Simulation summary

formula & space group & lab value & functional & result \\
\hline
matlockite-type BiOI & - & smallest direct gap = 1.94 eV (298 K, optical absorption) & hybrid DFT (HSE06) & calculated smallest direct gap 2.63 eV \\
Cs$_2$Hf$_6$O$_{13}$ & C2/m & - & hybrid DFT (HSE06) & calculated smallest direct gap 6.38 eV \\
SiSe & Cmc2$_1$ & - & hybrid DFT (HSE06) & calculated smallest direct gap 1.14 eV \\
KBO$_2$ & R$\bar{3}$c & - & hybrid DFT (HSE06) & calculated smallest direct gap 5.98 eV \\
Sc$_2$Se$_3$ & Fddd & band gap = 2.13 eV & hybrid DFT (HSE06) & calculated smallest direct gap 1.47 eV \\
TlYO$_2$ & R$\bar{3}$m & - & hybrid DFT (HSE06) & calculated smallest direct gap 2.43 eV; calculated band gap including spin-orbit coupling 2.16 eV \\
BiScTe$_3$ & R3m & - & hybrid DFT (HSE06) & calculated smallest direct gap 1.45 eV \\
V(OH)F & R3m & - & hybrid DFT (HSE06) & calculated smallest direct gap 3.27 eV \\
half-Heusler TiNiGe & - & - & hybrid DFT (HSE06) & calculated smallest direct gap 1.85 eV \\
ZnMnSe$_2$ & P$\bar{4}$m2 & Zn0.5Mn0.5Se (alloy, wurtzite, P63mc): density = 4.7869 g/cm³ (X-ray density, X-ray diffraction) & hybrid DFT (HSE06) & calculated smallest direct gap 2.74 eV; calculated band gap including spin-orbit coupling 2.66 eV; ρ 4.72 g/cm³; formation energy ΔE$_{cp}$ relative to the most competing phases 9 meV per atom \\
PbInSeI & R3m & - & hybrid DFT (HSE06) & calculated smallest direct gap 1.00 eV; calculated band gap including spin-orbit coupling 0.45 eV \\
Mg$_2$CdAs$_2$ & P$\bar{3}$m1 & - & r²SCAN+rVV10 & calculated smallest direct gap 0.96 eV \\